Calculated properties

crystal; system; theory; remark; initial-state Ga 1s core-level binding energy shift relative to the Ga average in the defect-free film [eV]; initial-state contribution to the Ga 1s binding energy shift, referenced to the same atom with no defect present [eV]
a-InGaZnO₄ at a low density of 5.24 g/cm³; "Ga atom (bonded to 4 O; 3.15 Å from the defect) at interstitial H (charge -1; as H on metal; nearest metals Ga at 1.6 Å, Ga at 2.5 Å, In at 2.7 Å, Ga at 3.2 Å and Ga at 3.8 Å)"; DFT-r2SCAN; "not checked against measurements; a learned potential made the glass; usually not the lowest form at this charge; without the cell's charged background, about 0.2 eV higher per unit of positive charge; with the core hole its sign may differ"; -0.61; 0.02